1. β-Ga2O3, Al interstitial migration, path: the lowest for long-range travel along one line, charge +3: GGA-PBEsol (remark: not checked against measurements) migration energy ΔEm 0.72 eV
2. diffusion of the Ti vacancy along the metastable form of the coincidence interface of C54 TiSi2(001) with N-terminated wurtzite AlN(000-1), surface cells 4:9, twist θ = 0.1°, ε(AlN) = 2.5% and 1.9%, a < b < c: GGA-PBEsol (remark: the same calculation in r2SCAN missed its lab check; an idealized interface; the clean interface may be only metastable) barrier height for diffusive migration along [110] 2.18 eV, migration barrier in the plane, perpendicular to [110] 2.18 eV, minimum migration barrier over directions, relative to the bulk value -1.66 eV, migration barrier in the easiest direction minus the bulk's, plus the segregation energy -4.06 eV
3. bcc Mo, vacancy-assisted diffusion of substitutional Ge on Mo sites, path: the lowest for long-range travel: r²SCAN migration energy ΔEm 1.59 eV
4. Os vacancy on the Os/Si-terminated (110) surface of CsCl-type OsSi, surface reconstruction not considered: GGA-PBEsol (remark: the same calculation in r2SCAN missed its lab check on pure metals' adatoms; this ideal face wouldn't be stable in equilibrium) Em∥, migration barrier in the [001] direction 2.20 eV, diffusion activation energy parallel to [001], including the defect formation energy, for the stoichiometric crystal at 300 °C 2.49 eV, migration barrier across [001] 3.36 eV, effective diffusion barrier across [001], formation energy plus migration barrier, stoichiometric crystal at 300 °C 3.65 eV
5. diffusion of the Si self-interstitial in bulk MnP-type NiSi: r²SCAN (remark: not checked against measurements; the defect's lowest form includes an antisite, and might come apart) activation barrier for migration 1.15 eV
6. zirconium silicide (ZrSi) (Cmcm), paired Zr and Si vacancies: r²SCAN (remark: this method missed its lab check on diffusion in compounds) activation energy for migration along [100] 2.06 eV, diffusion activation energy Q along the a axis, defect formation plus migration, stoichiometric composition at 300 °C 5.95 eV, migration energy along the c axis 2.06 eV, c-axis diffusion activation energy Q, E_f + Em, stoichiometric composition at 300 °C 5.95 eV
7. zincblende ZnTe, H interstitial migration, path: the lowest for long-range travel, charge +1: GGA-PBEsol (remark: not checked against measurements) migration energy ΔEm 0.32 eV
8. the Al vacancy on Al-terminated CsCl-type OsAl(111), ideal cut, lowest-energy termination: GGA-PBEsol (remark: the same calculation in r2SCAN missed its lab check on pure metals' adatoms; its lowest form is Os vacancy plus Os on Al's site; this ideal face wouldn't be stable in equilibrium) migration activation energy 1.88 eV, E_f + Em, stoichiometric, 300 °C 2.15 eV, migration barrier counted from the lowest metastable state on its path 1.12 eV